Compound	Symmetry	Method	Remark	Result
Ti4C3As	P63/mmc	r2SCAN meta-GGA	-	first-neighbor distance r(Ti–C) 2.10 angstrom; first-neighbor distance r(Ti–As) 2.62 angstrom
Cs2TlCuBr4	Cmcm	r2SCAN+rVV10	-	average volume per atom 45.8 Å^3/atom
La3Mg4Pt4	Immm	r2SCAN meta-GGA	-	La 5d partial density of states at the Fermi level per eV per La atom 0.92; La 4f partial density of states at the Fermi level per eV per La atom 0.10; Pt 5d partial density of states at the Fermi level per eV per Pt atom 0.13
LiPb2BiSe4	P2/m	r2SCAN+rVV10	-	effective mass of electrons 0.13 m_0
NiCo2PdTe6	R3	r2SCAN meta-GGA	-	magnitude of m_s(Ni) with SOC 0.24 μB; magnitude of m_s(Co) with SOC 0.99 μB; net spin moment with SOC 1.81 μB per formula unit
ScZrZn3	Cmcm	r2SCAN meta-GGA	-	ω_p 3.28 eV; rms band velocity at the Fermi level 3.08 ×10⁵ m/s; ρλ 15.9 ×10⁻¹⁶ Ω m²; minimum plasma frequency 1.83 eV; largest intraband plasma frequency 4.43 eV; best-axis ρλ 9.90 ×10⁻¹⁶ Ω m²
K2BiIO6	Fm-3m	r2SCAN meta-GGA	-	ΔE_f -1.17 eV/atom
Ga2(SO4)(TeO3)(OH)2	P21/m	r2SCAN+rVV10	-	H quadrupolar coupling magnitude 0.280 MHz; highest pure quadrupole resonance frequency of hydrogen 0.212 MHz; EFG V_zz (Te) -47.1 ×10²¹ V/m²; EFG asymmetry (Te) 0.05; EFG V_zz (S) 3.17 ×10²¹ V/m²; EFG asymmetry (S) 0.67
Zr3BP	Cmcm	r2SCAN meta-GGA	-	Zr 4d partial density of states at the Fermi level per eV per Zr atom 0.88; B 2p partial density of states at the Fermi level per eV per B atom 0.17; P 3p partial density of states at the Fermi level per eV per P atom 0.070
Na3Li2SbO5	C2/m	r2SCAN meta-GGA	-	Sb quadrupolar coupling magnitude 303 MHz; highest pure quadrupole resonance frequency of antimony 90.8 MHz
Rb3Al2H9	P6_3/mmc	r2SCAN meta-GGA	-	mean Bader atomic volume of rubidium 27.9 Å³; mean Bader atomic volume of aluminum 4.6 Å³; mean Bader atomic volume of hydrogen 13.9 Å³
SrAgBi2	P4/nmm	r2SCAN+rVV10	-	small-sphere absorption in water over the 400–700 nm range 26 μm²/μm³; small-sphere absorption in water over the 700–1350 nm range 6.3 μm²/μm³
Ba2ThRuO6	C2/m	r2SCAN meta-GGA	-	energy offset ΔE to the next same-spin valence band 0.59 eV
BaAu2GaSn	I-4m2	r2SCAN meta-GGA	-	first-neighbor distance r(Au–Ga) 2.74 angstrom; first-neighbor distance r(Au–Sn) 2.74 angstrom; first-neighbor distance r(Ba–Au) 3.60 angstrom
Ta4WMo	P4/mmm	r2SCAN meta-GGA	-	ΔE_f -0.12 eV/atom
C16H32Cl2Ga2N2O2	P-1	r2SCAN+rVV10	-	N 2p orbital occupancy per atom 3.6; nitrogen 2p band centre (filled states only, valence band top at zero) -5.83 eV; H 1s orbital occupancy per atom 0.7; hydrogen 1s band centre (filled states only, valence band top at zero) -5.37 eV; Ga 4s orbital occupancy per atom 0.9; gallium 4s band centre (filled states only, valence band top at zero) -5.83 eV
In7Bi3	Cmmm	r2SCAN+rVV10	-	average volume per atom 28.2 Å^3/atom
TiNbNiAu	P4mm	r2SCAN meta-GGA	-	EFG V_zz (Ti) 1.35 ×10²¹ V/m²; EFG asymmetry (Ti) 0.00; Ti quadrupolar coupling magnitude 8.06 MHz; highest pure quadrupole resonance frequency of titanium 1.73 MHz; EFG V_zz (Nb) 5.80 ×10²¹ V/m²; EFG asymmetry (Nb) 0.00
Rb3Dy2HoS6	C2/m	r2SCAN+rVV10 shifted to the HSE06 gap	-	refractive index n (λ → ∞) 2.15; ion-clamped dielectric constant 4.63; n(589 nm) 2.25; birefringence in the long-wavelength limit 0.085; birefringence Δn at 589 nm 0.107; Abbe number 16
Mg7InBi6	R3	r2SCAN+rVV10	-	DOS(E_F) 0.34 per eV per atom
Nb4Mo3Cr	P4/mmm	r2SCAN meta-GGA	metallic, and in good metals electrons carry most of the heat	bulk modulus divided by modulus of rigidity 2.84; P-wave velocity V_P 5.68 km s⁻¹; transverse elastic wave velocity v_t 2.78 km s⁻¹; average sound speed v_avg 3.12 km s⁻¹; Debye temperature 367 K; minimum lattice thermal conductivity 0.97 W m⁻¹ K⁻¹
SrPd4Sb2	P4_2/mnm	r2SCAN meta-GGA	-	elastic modulus c11 127 GPa; elastic modulus c12 85.0 GPa; elastic modulus c13 97.1 GPa; elastic modulus c33 162 GPa; elastic modulus c44 47.9 GPa; elastic modulus c66 43.0 GPa
LaC2BrO6	C2/c	r2SCAN meta-GGA	-	Bader partial charge averaged over La sites 2.35 e; Bader partial charge averaged over C sites 2.39 e; Bader partial charge averaged over Br sites 0.37 e; Bader partial charge averaged over O sites -1.25 e
NaAg2LaCl6	R-3	r2SCAN+rVV10	-	energy offset between the first and second valence bands 0.00 eV